CrGeTaN$_{4}$ (P4$_{1}$22); r2SCAN; ΔE$_{f}$ -0.8 eV/atom
CuTiF$_{6}$ (P2$_{1}$/c); r²SCAN+U+rVV10; ΔE$_{f}$ -2.9 eV/atom
Ag$_{3}$CuZnBeSi$_{2}$Se$_{7}$S (P1); r2SCAN; ΔE$_{f}$ -0.5 eV/atom
CaPdO2 (C2/m); r2SCAN; ΔE$_{f}$ -1.9 eV/atom
GeSi7O16 (P3121); HSE06; ΔE$_{f}$ -2.8 eV/atom
Ba2Ag17 (R-3m); r²SCAN+rVV10; ΔE$_{f}$ -0.1 eV/atom
CsTi$_{4}$Ge$_{2}$Si$_{2}$Te$_{4}$ (C222); r2SCAN; ΔE$_{f}$ -0.8 eV/atom
Rb$_{2}$TaNbO$_{6}$ (R3m); r2SCAN; ΔE$_{f}$ -2.8 eV/atom
GdMnNi2Cu2 (Imm2); r2SCAN; ΔE$_{f}$ -0.2 eV/atom
GdAuO$_{3}$ (Pnma); r2SCAN; ΔE$_{f}$ -1.9 eV/atom
Ti2SiC3 (R3m); r2SCAN; ΔE$_{f}$ -0.5 eV/atom
Pa$_{2}$O$_{5}$ (R$\bar{3}$m); HSE06; ΔE$_{f}$ -3.8 eV/atom
LaBi3Ge3Se9S3 (R3c); r2SCAN; ΔE$_{f}$ -0.5 eV/atom
HfZr$_{5}$N$_{6}$ (C2/m); r2SCAN; ΔE$_{f}$ -1.9 eV/atom
CaPbZrTiO$_{6}$ (P2$_{1}$); r²SCANh; ΔE$_{f}$ -3.1 eV/atom
TmS2 (P4/nmm); r²SCAN+rVV10; ΔE$_{f}$ -2.0 eV/atom
NaCa$_{2}$Nb$_{3}$N$_{6}$ (C2/m); r2SCAN; ΔE$_{f}$ -1.2 eV/atom
CuSiB$_{6}$ (Cmce); r²SCAN+rVV10; ΔE$_{f}$ 0.0 eV/atom
Cu2ZnTiS4 (I-4); r2SCAN; ΔE$_{f}$ -0.9 eV/atom
Fe$_{2}$Pt$_{2}$O$_{7}$ (P$\bar{1}$); r²SCAN+U; ΔE$_{f}$ -1.2 eV/atom
TiAgAu$_{3}$ (Cm); LDA; ΔE$_{f}$ -0.3 eV/atom
Zr$_{2}$Se$_{3}$ (R$\bar{3}$); r²SCAN+rVV10; ΔE$_{f}$ -1.6 eV/atom
YBiGaSbO7 (Ima2); r2SCAN; ΔE$_{f}$ -2.2 eV/atom
LuScPt2Sb2 (P-4m2); r2SCAN; ΔE$_{f}$ -1.3 eV/atom